Computed values

Formula  Symmetry  System  Theory  Remark  Result
tetragonal intermetallic MoRu2Co  P4/mmm  Ti substituting for Mo (Ti_Mo), dopant: Ti, 25%  DFT-PBEsol  -  density of states within about 0.4 eV of the Fermi level 0.938 states/eV per atom
BaSrRu2O6  Imm2  N substituting for O (site 2 of 3), 16.7% N  revPBE  -  density of states within about 0.4 eV of the Fermi level 0.400 states/eV per atom; spin polarisation near the Fermi level -4.25 %; net spin moment of the cell 0.268 μB; largest spin moment on one atom 0.085 μB
trigonal Ge6SiC  P3m1  Ga substituting for Ge (Ga_Ge) (site 3 of 6), substitution level 1/24  rev-vdW-DF2  -  density of states within about 0.4 eV of the Fermi level 0.116 states/eV per atom
orthorhombic intermetallic Cu3Al5  Pmm2  Ga substituting for Al (Ga_Al) (site 3 of 4), dopant: Ga, 10%  DFT-PBE  -  density of states within about 0.4 eV of the Fermi level 0.332 states/eV per atom
tetragonal NiCo2S4 (nickel cobalt sulfide)  I41/amd  -  DFT-PBEsol  -  density of states within about 0.4 eV of the Fermi level 0.521 states/eV per atom
trigonal NbTaCN  P3m1  Se substituting for N (Se_N), dopant: Se, 25%  DFT-r2SCAN  doubtful: the average over energy may be far from the value at the Fermi level itself, and can even change the other way  density of states within about 0.4 eV of the Fermi level 0.440 states/eV per atom
Au2S3I  R-3m  neutral Au vacancy (6-fold site), 24-atom cell  DFT-PBE  doubtful  density of states within about 0.4 eV of the Fermi level 0.289 states/eV per atom
orthorhombic Ti2CoNiSi2 (titanium cobalt nickel silicide)  Pmn21  neutral antisite Ni on the Ti sublattice (Ni_Ti) (site 2 of 2), 24-site supercell  DFT-PBE  doubtful: the average over energy may be far from the value at the Fermi level itself, and can even change the other way  density of states within about 0.4 eV of the Fermi level 0.797 states/eV per atom
LiGa3  Pm-3m  -  DFT-PBEsol  -  density of states within about 0.4 eV of the Fermi level 0.308 states/eV per atom
Au  Cmcm  Ag substituting for Au, under +0.8% of biaxial strain in the (11-20) plane, 12.5% Ag  MS2  doubtful  density of states within about 0.4 eV of the Fermi level 0.278 states/eV per atom
orthorhombic IrNiGe2 (iridium nickel germanide)  Pmn21  (100)-oriented surface, 7.2 Å thick film  DFT-PBEsol  -  density of states within about 0.4 eV of the Fermi level 0.569 states/eV per atom
hexagonal TaWMo2Se8 (tantalum tungsten molybdenum selenide)  P-6m2  -  PBE+D3(BJ)  -  density of states within about 0.4 eV of the Fermi level 0.203 states/eV per atom
rhombohedral GeSb2Se4  R-3m  -  SCAN  -  density of states within about 0.4 eV of the Fermi level 0.407 states/eV per atom
Li2Ga2SiGe  P-4m2  -  DFT-r2SCAN  -  density of states within about 0.4 eV of the Fermi level 0.028 states/eV per atom
orthorhombic CsLaSi4 (cesium lanthanum silicide)  C2221  -  DFT-r2SCAN  -  density of states within about 0.4 eV of the Fermi level 0.226 states/eV per atom
orthorhombic Hf3Zr2N5 (hafnium zirconium nitride)  Immm  C substituting for N (C_N) (site 3 of 3), dopant: C, 20%  AM05  -  density of states within about 0.4 eV of the Fermi level 0.291 states/eV per atom